{"formula": "α-AlF3(01-12) carrying one AlF3 adspecies", "case": "ligand transfer F* + AlCl(CH3)2 → Cl* + AlF(CH3)2, which hands Cl to the added Al atom (originally bonded to 5 F; already with 2 Cl in place of as many F), 1.92 nm² surface cell", "xc": "r²SCAN+rVV10", "length of the new Cl-Al bond in the product [Å]": 2.39}
{"formula": "a-Al2O3 with 7.2 F/nm²", "case": "ligand transfer F* + AlCl2(CH3) → Cl* + AlFCl(CH3), which hands Cl to a top Al atom (originally bonded to 2 O and 2 F), 1.11 nm² surface cell", "xc": "r²SCAN+rVV10", "remark": "one patch of a glass that a learned potential made; the surface is metastable, as it has a lower form", "length of the new Cl-Al bond in the product [Å]": 2.08}